r2SCAN+U gives Sr3MnO5 (P4/mmm) a mean atomic volume of 13.9 Å^3/atom. r2SCAN gives Sc3FeAl3Si2 (P-62m) a maximum local magnetic moment of 1.67 μ_B, a magnetization of 0.00 T, a spin polarization ratio at the Fermi energy (absolute value) of 0.0 % and an energetic preference for ferromagnetism over the lowest-lying alternative ordering of -72 meV per magnetic atom. r2SCAN gives Sr2AlOsO6 (Cmmm) a magnetization M of 0.26 μB per atom. HSE06 gives pyrite-type ZnSe2 a calculated bandgap energy of 1.66 eV. PBE predicts that HoAl3 (P63/mmc) has a K0 of 74 GPa. r2SCAN predicts that Ni9H (I4/mmm) has a formation energy per atom of 0.02 eV atom⁻¹. PBE gives LiB2H7 (#5) a density ρ of 0.62 g/cm^3, an energy relative to competing phases of 55 meV/atom and an atomization energy per atom of 3.19 eV atom⁻¹. HSE06 gives PoI4 (#15) a calculated direct band gap of 2.26 eV. HSE06 predicts that Tl2HgGeTe4 (#121) has a calculated bandgap energy of 0.41 eV. r2SCAN predicts that La2ScGaO6 (#148) has a mean atomic volume of 12.5 Å^3/atom. r2SCAN gives NaOsB2O6 (#4) a formation energy per atom of -2.00 eV atom⁻¹. r2SCAN+rVV10 predicts that Cu2CdI4 (I-42m) has a mean atomic volume of 32.0 Å^3/atom.